Calculated properties

Formula, Case, Theory, Maximum local spin moment [μB]
CrBr3, "sheet, +1% biaxial strain in its plane", WC, 3.251